Simulation summary

With RPBE//rev-vdW-DF2, we obtain for the reaction cyclo[CH2CH2CH2CH2CH2CH2]* → cyclo[CH2CH2CH2CH2CH2CH]* + H* on Mo/N-terminated β-Mo2N(001) (remark: not checked against measurements) an energy of reaction with all species adsorbed separately of 0.34 eV.

Calculations on Lu-substituted wurtzite Al0.83Sc0.17N (12.5% cation-site substitution) (stress-free, Al34Sc8Lu6N48 SQS supercell, one configuration) with DFT-LDA (remark: the same calculation in r2SCAN+rVV10 missed its lab check) yield an ε∞ (E ⊥ c) of 5.27 and an extraordinary component of the high-frequency dielectric tensor, E ∥ c of 5.56.

Calculations on CH2CHCHCH2 adsorbed on the Mo(110) surface with rev-vdW-DF2 (remark: this method missed its lab check) yield a ΔE_ads (negative for stable adsorption) of -2.90 eV and a formation energy with CH4(g) and H2(g) as reference states of 1.87 eV.

With LAK on r2SCAN geometries, we obtain for an O atom (bonded to 2 In and 2 Zn; 3.22 Å from the defect) at an O vacancy holding one H (charge -1; as H on metal; the missing O was bonded to 1 Ga and 2 Zn; nearest metals In at 1.6 Å, In at 1.8 Å, Zn at 1.9 Å, Zn at 3.5 Å and In at 3.6 Å) in amorphous In-Ga-Zn oxide (In:Ga:Zn = 5:1:3) (remark: such values missed their lab check; a learned potential made the glass; it may ionize in a larger cell; metals trap two of the electrons, and in HSE06 such forms are almost never as stable as charge +1) a ¹⁷O quadrupolar coupling constant C_Q of 2.83 MHz.

With r2SCAN with HSE06 band edges, we obtain for sodium at an interstitial site (Na_i) in zinc blende Ge0.5Si0.5 (space group #216) (remark: a lower state may be missing) a maximum stable charge state of 1 e and a q_min (lowest stable charge state) of 0.00 e.

With r2SCAN ΔSCF on r2SCAN+rVV10 geometries, we obtain for a Ti atom (bonded to 4 Cl, and to 3 O of the surface) of intact adsorbed TiCl4 on clean (0001)-oriented α-Al2O3 surface (adsorbate coverage of 0.73 per nm²) (remark: not checked against measurements; partly dissociated, with a bond stretched by over 18%; less sure for a transition metal in a compound) an initial-state component of the Ti 2p3/2 binding energy shift with respect to Ti coordinated by 4 Cl atoms in gaseous TiCl4 of 0.31 eV.

Calculations on a palladium-on-hafnium substitution (Pd_Hf) in baddeleyite-type hafnium oxide (M_tot = 1 μ_B at q = -3, M_tot = 0 μ_B at q = -4) with DD-r2SCAN (remark: it has rearranged away from the named sites; a lower electronic state was found; the host also self-traps holes; such values missed their lab check) yield a vertical emission energy for radiative hole capture at charge state -4 of 3.38 eV.

Calculations on the reaction Ru(cymene)(chd) → Ru(cymene)* + chd (with one of the surface's OH pulled off it and onto the Ru in the product's settled form; Ru(cymene)(chd) = (1,3-cyclohexadiene)(p-cymene)ruthenium) on native copper oxide modeled as Cu2O(100) with 5.6 bridging OH nm⁻² (1.43 nm² supercell) with HSE06-D3(BJ)//r2SCAN+rVV10 (remark: r2SCAN+rVV10 missed its lab check on barriers; a higher saddle may lie on the way; a lower path may exist; crowded by its periodic images; the saddle may be that of another motion) yield a reaction barrier from the adsorbed state of 2.64 eV.

With PBEsol on rescaled r2SCAN cells, we obtain for amorphous Ti35Al15N50 (non-spin-polarized DFT) (remark: not checked against measurements; a learned potential made the glass) a mass density, ρ of 4.21 g cm⁻³.

Calculations on the gas-phase ion-pair formation e⁻ + HOCH2CH2OH → CH2CH2OH⁺ (rearranged) + OH⁻ + e⁻ (parent molecule: ethylene glycol) with r2SCAN-D4//ωB97X-D3(BJ) (remark: not checked against measurements) yield a 0 K thermochemical threshold energy of 8.62 eV.

With DD-PBE0 on r2SCAN geometries, we obtain for Al_i in amorphous Al3O3N (E_F − E_VBM = E_g/2) (remark: not checked against measurements; a learned potential made the glass) a q of the most stable charge state of 3 e.

With transition-state theory with Eckart tunneling on PW6B95-D3(BJ)//ωB97X-D3(BJ), we obtain for the gas-phase protolysis Ir(acac)(CO)2 + H2O2 → Ir(OOH)(CO)2 + Hacac (Hacac: acetylacetone (enol), acac: acetylacetonate) (remark: the same calculation in ωB97M-V missed its lab check on rates; part of the path wasn't followed, so the barrier may be higher) a log10 k_HPL at 100 °C (k in cm³/molecule/s) of -22.1, a log10 k_HPL at 200 °C (k in cm³/molecule/s) of -19.7, a log10 k_HPL at 300 °C (k in cm³/molecule/s) of -18.7 and a log10 k_HPL at 400 °C (k in cm³/molecule/s) of -18.0.